First-principles data

At the PET-OMat-S (machine-learned potential) level, tetragonal Re₅Ni (space group No. 123) shows a lowest optical phonon at the zone centre (negative if imaginary) of 74.60 cm⁻¹.

At the DFT-PBEsol level, orthorhombic Ru₂IrCo₃Ni₂ (space group No. 47) ((001) biaxial strain, ε = +0.75%) shows a magnetic moment of 0.71 μB/atom.

At the DFT (LDA) level, triclinic H₃Se₂ (space group No. 1) (remark: doubtful: it includes the strain energy of another functional's geometry) shows a formation energy of -0.02 eV/atom.

According to DFT-PBEsol, tetragonal WMn₂Ge (space group No. 123) (remark: doubtful: two programs disagree under PBEsol) has a refractive index at 589 nm of 4.104 and an extinction coefficient at 589 nm of 4.284.

According to DFT-PBEsol, hexagonal MoZrN₂ (space group No. 187) (remark: doubtful) has a mean Fermi velocity of 2.680 10⁵ m/s.

According to PET-OMat-S (machine-learned potential), rhombohedral Zn₃N₂ (space group No. 167) has a formation energy of 0.14 eV/atom. When Zn3N2 (cubic D5_3 type, Ia-3) is measured, the formation enthalpy is -22.2 kJ/mol (298 K).

According to DFT-PBEsol, hexagonal ZrAgAl (space group No. 189) has a volume of 18.3 Å³/atom.

At the DFT-PBEsol level, tetragonal MgMnNi₂N (space group No. 123) (remark: doubtful) shows a formation energy of -0.26 eV/atom.

According to r2SCAN+rVV10, orthorhombic Ge₄SeTe₃ (space group No. 26) ((001) biaxial strain, ε = -1.5%) has a calculated band gap of 0.17 eV.

According to DD-r2SCANH, monoclinic Sr₂ZnO₂Cl₂ (space group No. 12) has a calculated smallest direct gap of 7.032 eV.

At the HISS level, Pd2Si (space group P-62m) (-3% biaxial strain in the (11-20) plane, other dimensions held) shows a density of states within about 0.2 eV of the Fermi level of 0.144 states/eV per atom, an energy relative to the unstrained cell of 36.96 meV/atom and a mean in-plane stress, positive in tension of -15.50 GPa.

At the DFT-PBEsol level, tetragonal YFeGa (space group No. 129) ((110) biaxial strain, ε = -2%) shows a volume of 17.7 Å³/atom.